Relaxed structures from a DFT study of these cases:
- an O vacancy with added NH near the interface of amorphous HfO2 on amorphous SiO2
- an O vacancy near the interface of amorphous HfO2 on amorphous SiO2

They can include metastable forms and reference structures, such as a clean host or a free molecule. Learned potentials proposed many of the starting structures, and made any amorphous part.

A periodic cell (HHf40NO149Si35), relaxed in HSE06:
226
Lattice="11 0 0 0 11 0 0 0 24.3671" pbc="T T T"
O 7.027 3.636 0.082
Hf 8.016 7.349 0.139
Si 8.029 2.347 0.173
Hf 3.251 10.72 0.274
O 0.787 8.61 0.477
O 1.159 3.279 0.568
O 7.085 1.2 0.9
Hf 4.322 7.574 0.934
O 9.336 2.805 1.056
Hf 10.588 4.672 1.137
Hf 10.791 10.203 1.242
O 1.527 0.232 1.342
O 8.71 5.742 1.339
O 6.238 8.03 1.253
O 9.04 8.669 1.444
Hf 7.346 10.087 1.527
O 3.947 0.844 1.88
O 3.428 9.262 1.886
O 9.152 0.166 1.99
Hf 2.237 2.138 2.078
O 0.569 5.957 2.34
O 4.209 3.3 2.397
O 3.393 6.69 2.487
Hf 5.684 1.906 2.615
O 7.421 2.924 2.911
O 5.862 10.792 2.886
Hf 7.818 4.909 3.03
O 0.221 9.081 2.984
O 0.308 1.756 3.054
Hf 9.324 1.922 3.111
O 9.811 4.167 3.207
Hf 1.661 7.63 3.299
O 1.854 3.741 3.35
O 5.877 5.425 3.449
O 7.662 9.262 3.378
Hf 9.385 8.279 3.544
Hf 3.7 10.475 3.519
Hf 3.828 4.933 3.571
O 2.601 1.091 3.961
O 8.229 6.652 4.036
O 8.293 0.625 4.39
Hf 0.36 5.05 4.35
O 2.763 8.82 4.491
O 5.446 1.698 4.576
O 2.192 6.041 4.643
O 10.918 7.114 4.572
Hf 6.694 10.229 4.854
Hf 1.156 2.052 5.033
O 10.008 2.412 5.215
O 7.567 4.443 5.247
O 4.701 10.259 5.201
O 3.936 3.943 5.329
Hf 6.555 6.335 5.364
O 6.167 8.293 5.36
O 9.324 8.961 5.478
O 4.544 6.363 5.619
O 0.339 0.243 5.689
O 1.297 3.939 5.796
Hf 9.269 0.417 6.141
O 10.129 5.302 6.054
Hf 4.177 8.442 6.163
Hf 4.517 2.219 6.264
Hf 8.921 3.7 6.468
Hf 9.899 7.289 6.51
O 2.504 1.721 6.633
Hf 2.817 5.247 6.601
O 7.387 10.679 6.703
O 7.897 6.662 6.955
O 8.421 1.884 7.184
O 0.587 8.128 7.228
O 2.917 9.858 7.211
Hf 0.973 10.139 7.205
O 4.963 0.633 7.497
O 5.998 2.913 7.504
O 3.205 7.092 7.516
O 9.957 10.406 7.795
O 5.127 8.803 7.912
O 3.467 3.785 7.971
O 1.26 5.573 7.973
O 0.111 3.012 8.075
Hf 6.835 0.996 8.242
O 8.827 4.308 8.402
O 5.637 5.758 8.404
Hf 1.919 2.31 8.533
O 1.142 0.413 8.752
Hf 7.691 6.046 8.92
O 9.719 6.662 8.947
Hf 4.05 10.47 8.92
Hf 1.736 7.397 8.953
Hf 10.813 4.669 9.136
Hf 5.213 3.883 9.188
Hf 4.816 7.458 9.351
O 3.518 1.483 9.547
O 8.516 1.062 9.64
O 3.147 8.758 9.578
O 6.096 10.491 9.573
O 0.43 8.914 9.728
O 6.889 7.64 9.79
Hf 10.221 10.766 9.772
O 6.118 2.178 9.992
O 3.278 6.286 10.073
O 6.978 4.555 10.17
O 1.467 3.596 10.317
O 0.77 6.17 10.449
Hf 8.073 2.854 10.562
O 9.041 9.306 10.646
O 9.884 3.756 10.827
Hf 10.293 7.626 10.835
Hf 7.036 9.389 10.957
O 10.879 0.98 11.132
N 4.149 3.897 11.131
O 5.06 8.417 11.281
O 3.905 10.704 11.306
Hf 4.156 1.772 11.493
Hf 2.477 5.195 11.53
O 8.796 6.598 11.745
H 4.87 4.234 11.777
Hf 0.294 2.704 11.869
Si 4.138 9.392 12.211
O 7.287 10.876 12.196
O 2.35 1.935 12.408
O 7.957 2.398 12.431
O 0.304 7.694 12.516
O 5.494 1.676 12.909
O 7.17 8.186 12.922
O 0.951 4.424 13.019
O 2.837 8.8 12.965
Si 7.036 1.209 13.052
O 3.4 5.981 13.122
Si 8.274 6.989 13.201
O 5.149 9.756 13.459
O 0.271 2.047 13.788
Si 1.754 1.462 13.88
O 7.606 5.779 14.023
O 1.747 10.886 13.974
Si 10.974 7.538 14.074
Si 6.141 8.684 14.134
O 9.362 7.7 14.169
Si 2.155 9.394 14.326
O 9.598 4.196 14.399
Si 0.196 4.57 14.496
Si 4.281 6.09 14.457
O 5.345 7.335 14.469
O 7.458 0.938 14.587
O 5.001 4.638 14.649
O 0.368 6.15 14.766
O 0.826 8.661 14.84
O 2.756 2.073 14.96
Si 8.301 4.827 15.145
O 7.087 9.387 15.24
O 3.213 9.365 15.538
O 7.174 3.821 15.746
Si 7.703 10.839 15.719
O 0.702 3.893 15.874
O 3.506 6.342 15.872
Si 5.564 3.889 15.98
O 4.945 2.414 16.244
O 9.258 10.883 16.199
Si 3.406 1.966 16.429
O 8.842 5.714 16.383
O 0.35 1.415 16.829
O 3.17 0.507 17.044
Si 3.366 9.921 17.037
O 6.898 0.226 17.055
Si 0.924 2.925 17.141
O 5.03 4.731 17.271
Si 4.284 6.176 17.29
Si 10.053 0.619 17.412
O 2.523 2.919 17.394
O 5.523 7.192 17.492
O 4.853 9.698 17.539
Si 8.941 5.737 17.985
O 2.426 9.091 18.045
Si 6.185 10.304 18.146
O 9.187 1.744 18.215
O 0.206 3.392 18.518
O 3.232 6.527 18.461
O 10.3 6.461 18.454
O 8.757 4.257 18.573
O 7.042 9.008 18.59
O 10.428 10.531 18.551
O 7.773 6.553 18.663
Si 6.512 7.488 18.729
Si 9.7 3.053 19.024
Si 2.636 7.895 19.121
O 5.944 0.205 19.448
Si 10.688 7.184 19.844
O 1.231 7.555 19.751
Si 9.913 10.165 20.046
O 5.843 7.15 20.155
O 9.882 8.558 20.155
O 3.603 8.416 20.327
O 8.44 10.753 20.348
Si 7.013 0.449 20.624
O 9.613 2.879 20.641
O 7.173 2.036 20.786
O 10.437 6.149 21.072
O 10.928 10.85 21.119
Si 4.679 7.554 21.186
Si 8.31 2.826 21.607
O 3.898 6.258 21.757
O 7.744 4.284 21.996
O 6.362 10.87 21.965
O 5.396 8.439 22.354
O 1.008 7.512 22.525
Si 0.424 0.284 22.585
O 0.971 1.828 22.597
Si 10.64 6.583 22.624
O 5.168 4.192 22.707
O 2.573 4.074 22.798
Si 3.846 5.11 22.914
O 1.732 10.25 22.942
O 8.548 2.04 23.022
Si 6.109 9.727 23.037
O 9.393 7.441 23.13
Si 6.66 4.592 23.168
Si 1.918 2.78 23.532
Si 1.606 8.63 23.481
O 6.753 6.119 23.597
O 10.81 5.366 23.68
O 7.475 9.359 23.84
O 10.415 10.936 23.765
O 3.176 8.567 23.862
O 3.015 1.776 24.18
O 5.183 10.326 24.224
O 3.907 5.882 24.324

A periodic cell (HHf40NO149Si35), relaxed in HSE06:
226
Lattice="11 0 0 0 11 0 0 0 24.3671" pbc="T T T"
O 7.023 3.692 0.067
Si 7.984 2.382 0.184
Hf 8.039 7.363 0.15
Hf 3.323 10.775 0.218
O 1.198 3.273 0.555
O 0.794 8.754 0.551
O 7.019 1.27 0.927
Hf 4.332 7.613 0.893
O 9.299 2.816 1.07
Hf 10.594 4.63 1.145
O 6.246 8.026 1.213
O 1.65 0.271 1.275
O 9.025 8.717 1.41
Hf 10.828 10.41 1.373
O 8.726 5.828 1.481
Hf 7.266 10.095 1.483
O 3.987 0.913 1.864
O 3.473 9.303 1.857
O 9.016 0.153 1.968
Hf 2.228 2.112 2.065
O 0.651 5.874 2.29
O 4.164 3.397 2.521
O 3.443 6.72 2.466
Hf 5.65 1.97 2.687
O 0.164 1.401 2.903
O 5.838 10.814 2.92
O 7.379 3.019 2.964
O 0.203 9.127 2.988
Hf 9.245 1.888 3.097
O 9.821 4.128 3.218
Hf 7.908 4.967 3.2
Hf 1.632 7.629 3.227
O 7.548 9.164 3.31
O 1.513 3.465 3.405
Hf 9.337 8.299 3.423
Hf 3.725 10.472 3.488
O 5.989 5.519 3.609
Hf 4.017 5.103 3.673
O 2.546 1.026 3.912
Hf 0.393 4.989 4.325
O 8.34 6.679 4.309
O 8.196 0.603 4.36
O 10.922 7.107 4.413
O 2.761 8.775 4.444
O 5.361 1.702 4.619
O 2.201 5.986 4.583
Hf 6.672 10.133 4.846
Hf 1.126 1.984 4.993
O 10.006 2.337 5.167
O 4.682 10.195 5.204
O 3.891 3.903 5.319
O 9.298 9.086 5.324
O 7.654 4.438 5.414
O 6.153 8.205 5.442
O 4.504 6.305 5.56
Hf 6.567 6.259 5.647
O 0.296 0.177 5.694
O 1.283 3.886 5.815
O 10.184 5.301 6.018
Hf 9.211 0.353 6.083
Hf 4.128 8.39 6.125
Hf 9.848 7.304 6.232
Hf 4.462 2.212 6.328
O 2.438 1.66 6.612
Hf 9.079 3.632 6.56
Hf 2.764 5.165 6.582
O 7.316 10.663 6.687
O 8.05 6.782 7.048
O 8.386 1.847 7.148
O 0.475 8.053 7.138
Hf 0.846 10.092 7.237
O 2.796 9.737 7.32
O 3.147 7.039 7.419
O 4.898 0.577 7.528
O 5.929 2.897 7.564
O 9.832 10.34 7.766
O 3.439 3.702 7.939
O 5.08 8.752 7.893
O 0.035 3.051 8.031
O 1.264 5.515 8.013
O 5.818 5.77 8.11
Hf 6.777 0.995 8.231
Hf 1.851 2.261 8.5
O 8.818 4.259 8.473
O 0.939 0.458 8.711
Hf 1.688 7.408 8.798
Hf 7.787 6.039 8.947
Hf 4.035 10.351 8.933
Hf 5.137 4.004 9.219
Hf 10.842 4.649 9.233
O 9.784 6.51 9.23
Hf 4.889 7.369 9.33
O 3.376 1.33 9.519
O 8.458 1.11 9.63
O 3.184 8.513 9.638
O 0.43 8.936 9.593
O 6.096 10.451 9.585
Hf 10.115 10.8 9.739
O 6.927 7.602 9.802
O 3.709 5.838 9.901
O 6.028 2.206 9.997
O 6.897 4.624 10.188
O 1.448 3.558 10.29
O 1.024 6.271 10.474
Hf 8.006 2.903 10.55
O 9.058 9.271 10.637
O 9.874 3.705 10.876
Hf 10.4 7.672 10.883
Hf 7.05 9.351 10.98
O 10.822 0.918 11.151
N 4.137 3.734 11.215
O 3.887 10.56 11.238
O 5.111 8.314 11.288
Hf 4.171 1.651 11.419
Hf 2.578 5.13 11.49
Hf 0.305 2.629 11.877
H 4.864 4.033 11.872
O 8.953 6.634 11.872
Si 4.17 9.295 12.193
O 7.369 10.867 12.168
O 2.346 1.807 12.354
O 7.86 2.428 12.411
O 0.352 7.854 12.576
O 5.457 1.534 12.886
Si 7.025 1.176 13.029
O 1.033 4.359 12.98
O 3.474 5.975 13.044
O 7.252 8.197 12.967
O 2.901 8.734 13.013
Si 8.382 7.038 13.3
O 5.209 9.732 13.393
O 0.305 1.981 13.784
Si 1.797 1.408 13.859
O 1.808 10.836 14.035
O 7.696 5.837 14.123
Si 0.045 7.575 14.123
Si 6.175 8.682 14.138
O 9.637 4.155 14.298
O 9.441 7.77 14.287
Si 0.236 4.541 14.434
Si 4.321 6.082 14.405
O 5.374 7.33 14.447
Si 2.253 9.353 14.377
O 7.468 0.929 14.565
O 5.052 4.639 14.606
O 0.41 6.121 14.671
O 2.788 2.098 14.907
O 0.959 8.6 14.955
Si 8.388 4.776 15.141
O 7.069 9.401 15.274
O 3.356 9.36 15.552
O 7.21 3.82 15.739
Si 7.685 10.863 15.733
O 0.704 3.881 15.832
O 3.493 6.323 15.79
Si 5.597 3.915 15.96
O 4.945 2.458 16.245
O 9.229 10.908 16.249
Si 3.404 1.997 16.392
O 9.068 5.522 16.399
O 0.329 1.434 16.853
O 6.85 0.279 17.043
O 3.136 0.533 16.984
Si 3.371 9.954 17.048
Si 0.911 2.947 17.125
O 5.067 4.803 17.225
Si 4.241 6.208 17.23
O 2.514 2.941 17.362
Si 10.03 0.655 17.451
O 5.398 7.309 17.463
O 4.807 9.79 17.678
Si 8.965 5.732 17.986
O 2.386 9.099 17.995
O 9.171 1.802 18.235
Si 6.185 10.371 18.176
O 3.15 6.515 18.382
O 7.693 6.58 18.358
O 0.189 3.45 18.49
O 10.261 6.525 18.508
Si 6.482 7.537 18.637
O 7.042 9.053 18.559
O 10.404 10.582 18.605
O 8.746 4.325 18.731
Si 9.707 3.093 19.064
Si 2.622 7.903 19.068
O 5.972 0.272 19.477
O 1.239 7.604 19.772
Si 10.699 7.226 19.888
O 5.905 7.158 20.1
Si 9.902 10.201 20.102
O 3.651 8.412 20.224
O 9.887 8.593 20.213
O 8.424 10.766 20.405
Si 7.018 0.504 20.666
O 9.662 2.87 20.679
O 7.199 2.088 20.801
O 10.486 6.175 21.106
Si 4.717 7.571 21.111
O 10.897 10.89 21.182
Si 8.346 2.855 21.631
O 3.928 6.286 21.692
O 7.796 4.324 21.998
O 6.335 10.941 22.002
O 5.397 8.484 22.284
Si 0.431 0.345 22.629
O 0.998 1.88 22.579
O 1.021 7.533 22.625
O 5.195 4.237 22.659
Si 10.661 6.596 22.663
O 2.592 4.122 22.772
Si 3.871 5.153 22.864
O 1.734 10.301 22.945
O 8.532 2.057 23.045
Si 6.14 9.728 23.012
Si 6.681 4.634 23.143
O 9.412 7.455 23.143
Si 1.968 2.813 23.503
Si 1.587 8.704 23.543
O 6.778 6.159 23.569
O 10.782 5.356 23.703
O 7.508 9.346 23.788
O 10.461 0.058 23.855
O 3.179 8.635 23.851
O 3.094 1.81 24.099
O 3.925 5.936 24.266
O 5.274 10.286 24.277

A periodic cell (Hf40O150Si35), relaxed in r2SCAN:
225
Lattice="11 0 0 0 11 0 0 0 24.3671" pbc="T T T"
O 6.853 3.608 0.03
Si 7.874 2.333 0.122
Hf 7.907 7.327 0.173
Hf 3.176 10.747 0.207
O 1.041 3.287 0.557
O 0.61 8.752 0.6
O 6.921 1.207 0.877
Hf 4.193 7.585 0.907
O 9.175 2.777 1.017
Hf 10.434 4.629 1.175
O 6.11 8.054 1.226
O 1.541 0.256 1.329
O 8.579 5.746 1.4
O 8.87 8.634 1.514
Hf 7.167 10.039 1.499
Hf 10.723 10.414 1.484
O 3.878 0.886 1.804
O 3.359 9.294 1.878
Hf 2.147 2.154 2.004
O 8.883 0.121 2.059
O 3.984 3.347 2.406
O 0.434 5.942 2.352
O 3.23 6.71 2.445
Hf 5.528 1.975 2.493
O 0.032 1.417 2.904
O 7.255 2.973 2.925
O 5.703 10.753 2.854
Hf 9.096 1.899 3.1
Hf 7.65 4.983 3.112
O 5.747 5.451 3.063
O 0.096 9.107 3.082
O 9.658 4.107 3.206
O 1.369 3.517 3.336
Hf 1.523 7.609 3.309
O 7.454 9.22 3.41
Hf 3.639 10.495 3.478
Hf 3.887 5.088 3.611
Hf 9.219 8.313 3.591
O 2.484 1.079 3.874
O 8.085 6.699 4.208
Hf 0.205 5.003 4.333
O 5.307 1.603 4.427
O 8.109 0.634 4.473
O 2.76 8.747 4.49
O 2.088 5.969 4.617
O 10.826 7.112 4.587
Hf 6.529 10.271 4.812
Hf 0.974 2.026 4.867
O 9.802 2.311 5.178
O 3.684 3.765 5.163
O 7.282 4.513 5.281
O 4.511 10.326 5.33
O 4.569 6.283 5.442
O 0.228 0.184 5.493
O 6.058 8.336 5.506
O 9.235 9.092 5.498
O 1.072 3.845 5.805
Hf 6.64 6.409 5.797
O 9.818 5.209 5.884
Hf 9.239 0.22 6.117
Hf 4.332 2.063 6.094
Hf 4.1 8.336 6.125
Hf 8.737 3.615 6.39
O 2.277 1.532 6.508
Hf 10.027 7.26 6.495
Hf 2.619 5.008 6.587
O 7.255 10.598 6.673
O 6.112 2.513 7.062
O 8.101 6.921 7.149
O 0.332 8.647 7.138
Hf 1.266 10.791 7.168
O 0.827 6.089 7.374
O 2.673 9.414 7.442
O 8.509 1.691 7.485
O 3.89 3.677 7.611
O 3.285 6.849 7.562
O 4.519 0.782 7.837
O 10.27 3.452 7.925
O 10.409 10.936 7.898
O 5.896 5.891 7.983
O 4.953 8.865 8.01
Hf 6.632 0.725 8.188
O 7.886 4.256 8.21
Hf 1.609 7.752 8.399
Hf 5.725 3.838 8.612
O 2.069 0.563 8.954
Hf 2.713 2.565 8.988
Hf 0.414 4.719 8.966
O 9.852 6.621 9.009
Hf 7.877 6.157 9.142
Hf 3.821 10.306 9.143
Hf 8.987 2.707 9.324
Hf 4.908 7.277 9.279
O 8.157 10.604 9.295
O 6.949 7.835 9.642
O 6.961 2.277 9.656
O 0.408 8.951 9.801
Hf 10.08 10.529 9.806
O 5.756 10.764 9.794
O 3.037 8.306 9.86
O 4.46 2.887 9.981
O 1.166 6.396 10.058
O 1.377 3.379 10.197
O 6.423 5.001 10.233
O 10.231 1.422 10.293
O 3.918 5.91 10.363
O 9.908 4.074 10.464
Hf 10.383 7.481 10.793
Hf 7.13 9.591 10.792
O 5.148 8.571 11.125
O 9.195 9.142 11.078
O 3.583 10.671 11.155
O 8.653 6.466 11.428
O 6.533 4.242 11.472
Hf 2.659 6.831 11.476
Hf 5.814 2.26 11.568
O 7.298 0.433 11.91
Hf 0.019 2.788 11.851
Si 4.228 9.545 12.059
O 1.571 1.7 12.288
O 0.657 7.064 12.365
O 4.23 1.783 12.671
O 7.181 8.213 12.748
O 2.997 8.629 12.738
O 9.513 1.833 12.774
Si 8.228 6.944 12.922
Si 8.021 1.357 13.113
O 6.96 2.566 13.16
O 3.179 6.066 13.233
Si 2.785 1.424 13.282
O 0.434 4.077 13.293
O 5.24 9.829 13.331
O 9.538 7.652 13.592
O 2.522 10.863 13.726
Si 0.103 7.365 13.881
O 7.614 5.902 13.976
Si 6.152 8.635 13.993
Si 2.323 9.348 14.11
O 5.268 7.344 14.31
O 0.841 8.74 14.31
O 7.976 0.526 14.487
Si 4.178 6.123 14.476
O 4.861 4.667 14.649
O 2.638 2.172 14.728
Si 10.95 4.522 14.749
O 9.362 4.197 14.814
O 0.271 6.134 14.884
O 7.124 9.153 15.174
Si 8.079 5.029 15.282
O 3.148 9.039 15.443
Si 7.822 10.545 15.718
O 6.973 4.042 15.914
O 3.476 6.422 15.917
Si 5.367 3.893 15.986
O 4.867 2.358 16.086
O 0.552 3.822 16.06
Si 3.319 1.881 16.165
O 9.277 10.475 16.44
O 8.549 6.058 16.456
O 3.174 0.344 16.606
O 0.257 1.237 16.803
O 6.834 0.062 16.883
Si 3.328 9.783 16.87
Si 0.863 2.718 17.191
O 2.468 2.67 17.296
O 4.696 4.598 17.303
Si 4.178 6.134 17.35
O 4.799 9.53 17.422
Si 10.018 0.451 17.512
O 5.548 6.971 17.556
Si 8.862 5.785 18.022
O 2.346 9.121 17.968
Si 6.13 10.171 18.023
O 9.082 1.627 18.169
O 8.864 4.205 18.307
O 10.229 6.509 18.478
O 3.139 6.592 18.499
O 7.008 8.892 18.508
O 0.207 3.105 18.627
Si 6.479 7.384 18.808
O 10.471 10.526 18.757
Si 9.621 2.952 18.959
O 7.72 6.402 18.951
Si 2.535 7.979 19.115
O 5.849 0.113 19.293
O 1.123 7.682 19.767
Si 10.605 7.205 19.892
O 5.726 7.209 20.216
Si 9.775 10.134 20.169
O 3.505 8.513 20.316
O 9.726 8.524 20.252
O 8.279 10.717 20.298
Si 6.836 0.388 20.539
O 9.383 2.87 20.563
O 6.956 1.979 20.732
O 10.414 6.134 21.099
Si 4.519 7.595 21.202
O 10.651 10.827 21.332
Si 8.093 2.793 21.545
O 3.693 6.296 21.7
O 7.54 4.257 21.935
O 6.16 10.769 21.855
O 5.213 8.395 22.444
O 0.785 1.878 22.6
O 0.857 7.543 22.647
Si 0.23 0.344 22.732
O 2.389 4.122 22.748
O 4.99 4.238 22.668
Si 10.52 6.569 22.667
Si 3.665 5.153 22.867
O 8.365 2.007 22.959
Si 6.003 9.695 23.022
O 1.551 10.306 23.009
Si 6.493 4.597 23.14
O 9.243 7.411 23.124
Si 1.776 2.818 23.496
O 6.632 6.112 23.603
Si 1.407 8.698 23.596
O 10.658 5.34 23.716
O 7.388 9.348 23.796
O 3.005 8.621 23.891
O 10.29 0.095 23.99
O 2.908 1.814 24.097
O 5.127 10.34 24.23
O 3.732 5.926 24.275
